With DFT (r2SCAN), we obtain for Ag1 Au1 Sc3 [Cmcm] a net magnetic moment of 0.00 μB per atom. Calculations on C14H14CuN2O6 [P-1] with r2SCAN+rVV10 yield a formation energy of -0.34 eV per atom. With r2SCAN shifted to the HSE06 gap, we obtain for ordered Mg0.25Zn0.75S [P-43m] a refractive index at long wavelengths of 2.20, an electronic permittivity of 4.85, a refractive index at 589 nm of 2.28, a Abbe number of 21, an onset of direct absorption at 1 per μm of 3.60 eV and a calculated onset above band gap of 0.02 eV. With DFT (r2SCAN), we obtain for NaLi2TaO4 [I-42m] a hole mass (in the ab plane) of 5.0 m_e and a hole mass (along c) of 3.0 m_e. Calculations on IrOF2 [Pca21] with r2SCAN+rVV10 yield a mean Bader basin volume (Ir) of 11.8 Å³, a mean Bader basin volume (O) of 8.8 Å³ and a mean Bader basin volume (F) of 12.2 Å³. Calculations on Au2 Ca5 N4 [P4/ncc] with DFT (r2SCAN) yield a mean electron effective mass of 0.98 electron masses. Calculations on CsCl-type LuRh with DFT (r2SCAN) yield an absorption of a small sphere in water (400 to 700 nm) of 27 μm²/μm³ and an absorption of a small sphere in water (700 to 1350 nm) of 5.6 μm²/μm³. Calculations on Au2 In8 Pt3 [Cmmm] with DFT (r2SCAN) yield a plasma frequency of 5.65 eV, a rms Fermi velocity of 8.98 ×10⁵ m/s, a resistivity times mean free path of 14.7 ×10⁻¹⁶ Ω m², a lowest plasma frequency of 5.26 eV, a highest plasma frequency of 6.25 eV and a resistivity times mean free path along best axis of 12.4 ×10⁻¹⁶ Ω m².